- ordered Ba0.5Sr0.5WO4 (space group I-4): DFT-LDA (remark: doubtful) directionally averaged hole effective mass (harmonic mean) 2.371 m_0
- Sc4PdNi2Cu (space group R-3m), under +1.5% shear between [0001] and [1-100]: r2SCAN+SOC electronic DOS in a window of about ±0.2 eV centered on the Fermi energy 0.622 states/eV per atom, E_strained − E_unstrained 0.570 meV/atom, shearing stress (τ) 0.725 GPa
- CsBrF (space group I4/mmm): DFT-LDA V/N 27.8 Å^3/atom
- Ta7Mo (space group P4/mmm): DFT-LDA electronic DOS in a window of about ±0.2 eV centered on the Fermi energy 1.177 states/eV per atom
- Sr3BrCl5 (space group Amm2): DD-RSH-CAM calculated energy gap 7.87 eV
- Y4SeS3Cl4 (space group Fmm2): r2SCAN meta-GGA (remark: doubtful: it includes the strain energy of another functional's geometry) energy of mixing ΔE_mix (reference states: YSCl and YSeCl, both in space group Pmmn) 3.535 meV/atom
- Cs2CdCl3I (space group I4mm): DFT (PBEsol) m_e* 0.48 m_0
- ordered InP0.2As0.6Sb0.2 (space group R3m): DFT (PBEsol) E_form -0.15 eV per atom